DFT results

| Compound | Space group | Case | Method | Remark | Result |
|---|---|---|---|---|---|
| monoclinic O₂Zr | - | Cl_{O}–C_{O} pair, charge -2, spin 1/2, on the O site with 4 Zr at a mean 2.21 Å and the O site with 3 Zr at a mean 2.09 Å, about C1 symmetry, nucleus: Zr with 7 O at 2.06 to 2.29 Å, 5.55 Å from the atom with the most spin | DD-PBE0 on HSE06 geometries | hardly checked against measurements for such a metal; the orbital term is left out, and may be large; the isotropic part lacks core polarization | ⁹¹Zr anisotropic hyperfine coupling constant b (A∥ = a + 2b) 0.34 MHz |
| wurtzite GaN | P63mc | Fe on Ga's site next to P on N's site, charge -1, spin 2, about Cs symmetry, nucleus: Ga with 4 N at 1.91 to 1.96 Å, 3.14 Å from the atom with the most spin, mean of 2 alike | HSE06 | the isotropic part lacks core polarization | Fermi contact term for ⁶⁹Ga 13.7 MHz; ⁶⁹Ga anisotropic hyperfine parameter b (A∥ = a + 2b) 0.82 MHz |
| SiO₂ on (001)-oriented Si | - | added P atom (bonded to 4 Si at 2.33 to 2.36 Å; 3.7 Å into the Si from the interface) at P on Si's site with added H (charge +2; 2.7 Å into the Si from the interface) in a stack | HSE06 | one small model of the interface | P IAO charge (ground state) -0.01 e |
| AlN | - | Nᵢ–Si_{Al} pair, charge +1, spin 1/2, about Cs symmetry, nucleus: N with 1 N at 1.35 Å, 1 Si at 1.70 Å and 3 Al at 2.17 to 2.24 Å, part of the defect and with the most spin | DD-PBE0 on HSE06 geometries | - | isotropic ¹⁴N hfcc 15.5 MHz; nitrogen-14 anisotropic hyperfine parameter (A∥ − a)/2 25.5 MHz; C_Q(¹⁴N) -4.46 MHz; site spin magnetisation (Voronoi-cell integration) 0.485 electrons |
| adsorbed AlH(CH₃)₂ on IrAl(110) (mixed Al/Ir termination, CH₂CHCH₂ precoverage 2.9 nm⁻²) | - | 1.02 nm² cell | r2SCAN+rVV10//rev-vdW-DF2 | the same calculation in rev-vdW-DF2 missed its lab check on clean surfaces; a bond is so stretched that an adsorbate may be little more than its pieces; it may split as it lands | change in adsorption energy relative to the clean surface (positive = weaker binding) -0.08 eV |
| initially bare amorphous HfO2, then modified (O replaced by 2 F: 2.5 per nm²) | - | recoil ejection of HfF from the surface, kick along the outward normal to the group HfF as a whole, which has 2 Hf-O and 2 Hf-F bonds to the surface and whose Hf lies 1.83 Å below the highest atom, 1.19 nm² cell at 0 K, one trajectory after a recoil of 17.18 eV, the departing fragment being the kicked atoms with any ligands that hung on them, less any that have broken away | r2SCAN molecular dynamics | a learned potential made the glass | normal kinetic energy of the departing fragment at 14.13 fs 15.01 eV; normal kinetic energy of the departing fragment at 28.4 fs 10.82 eV; normal kinetic energy of the departing fragment at 44.56 fs 6.49 eV; normal kinetic energy of the departing fragment at 66.74 fs 4.07 eV; normal kinetic energy of the departing fragment at 92.2 fs 3.42 eV; normal kinetic energy of the departing fragment at 120.94 fs 3.91 eV |
| β-hydrogen elimination Ru(C2H5)Cp(CO)2* → Ru(C2H4)Cp(CO)2* + H* over Ru(101̄5) precovered with 4.1 C₂H₅ per nm² | - | 1.69 nm² cell | optB88-vdW//rev-vdW-DF2 | the same calculation in rev-vdW-DF2 missed its lab check on clean surfaces' barriers; any barrier to entering the layer is left out | transition-state energy referenced to the vapor-phase reactant -0.86 eV |
| the gas-phase oxidative addition Ir(hfac)(CO) + N2H4 → Ir(hfac)(NH2)2(CO) | - | hfac: hexafluoroacetylacetonate | ωB97M-V//ωB97X-D3(BJ) | this method missed its lab check on activation energies; spin-contaminated | enthalpic barrier at 298 K from infinitely separated reactants along the singlet reaction path -6.4 kJ mol⁻¹ |
| non-crystalline In–Ga–Zn oxide with [In]:[Ga]:[Zn] = 2:3:1 | - | O atom (bonded to 2 In and 1 Ga; 2.51 Å from the defect) at interstitial H (charge -1; as H on metal; nearest metals In at 1.9 Å, In at 1.9 Å, In at 2.8 Å, Ga at 3.0 Å and Ga at 3.1 Å) | HSE06 on r2SCAN geometries | such values missed their lab check; a learned potential made the glass; usually not the lowest form at this charge; includes a lasting rearrangement of the glass | C_Q(¹⁷O) 6.66 MHz |
| amorphous Ga-Zn oxide (Ga:Zn = 1:5) | - | O atom (bonded to 1 Ga and 3 Zn; 3.94 Å from the defect) at interstitial H (charge -1; as a hydroxyl; nearest metals Zn at 2.3 Å, Zn at 2.3 Å, Ga at 2.4 Å, Zn at 2.4 Å and Zn at 2.6 Å) | r²SCAN | such values missed their lab check; a learned potential made the glass; it may ionize in a larger cell; metals trap two of the electrons, and in HSE06 such forms are almost never as stable as charge +1 | C_Q(¹⁷O) -2.73 MHz; quadrupolar asymmetry parameter η_Q 0.07 |
| α-Bi₂Te₃ | - | Na_{Bi} defect | r2SCAN+rVV10 with HSE06 band edges | a further charge may be stable; this method missed its lab check | highest stable charge q 0.00 e; lowest thermodynamically stable charge state -2 e |
| transition state of the gas-phase protolysis TaH3Cp2 + HCl → TaH3CpCl + CpH | - | singlet path | ωB97X-D3(BJ) | - | length of the breaking Ta–C bond 2.42 Å; Mayer bond index of the breaking Ta···C bond 1.39; length of the breaking H–Cl bond 2.19 Å; Mayer bond index of the breaking H···Cl bond 0.10; incipient Ta–Cl bond distance 3.38 Å; Ta–Cl Mayer bond order (forming bond) 0.28 |
| otherwise clean AlAs(110) | - | reaction AsH3(g) + CH3* → AsH2* + CH4(g) (exchange with a surface group; the molecule's H atom bonds to the surface group's C atom, and the rest of the molecule stays on the surface) at a surface Al atom, a neighbouring As bears H, 1.36 nm² cell | r2SCAN+rVV10 | - | Bader charge of the reacting C atom at the transition state -0.69 e; Bader charge of the reacting As atom at the transition state 0.02 e; Bader charge of the reacting H atom at the transition state 0.19 e |
| amorphous In-Zn mixed oxide with a molar In-to-Zn ratio of 2:1 | - | In atom (bonded to 5 O; 2.90 Å from the defect) at interstitial H (charge -1; as a hydroxyl; nearest metals Zn at 2.5 Å, In at 2.6 Å, In at 2.6 Å, Zn at 2.7 Å and In at 2.9 Å) | HSE06 on r2SCAN geometries | such values missed their lab check, which had only other elements; a learned potential made the glass; it may ionize in a larger cell; metals trap two of the electrons, and in HSE06 such forms are almost never as stable as charge +1; includes a lasting rearrangement of the glass | ¹¹⁵In NQCC (C_Q) 68 MHz |
| reaction Me-amd* → CH3NC(CH2)NCH3* + H* on Al/Cu-terminated θ-CuAl2(101) | - | Me-amd: N,N'-dimethylacetamidinate | optB88-vdW//rev-vdW-DF2 | not checked against measurements | energy of reaction with all species adsorbed separately 0.52 eV |
| excess chlorine atom in a-Ru₇₀Ta₃₀ | - | in one cell, at the highest saddle of the easiest endless path, with nearby atoms Ru 2.22, Ta 2.30, Ta 2.42, Ru 2.44, Ru 2.61, Ta 2.77, Ta 2.79 Å away | r²SCAN | a learned potential made the glass; no mode is imaginary here, as the unstable one also moves the host | chlorine vibrational wavenumber in the fixed host (lowest of three modes) 74 cm^-1; ν_2 of Cl (fixed host, ν_1 ≤ ν_2 ≤ ν_3) 261 cm^-1; frequency of the highest of three localized Cl vibrations with the host held fixed 450 cm^-1 |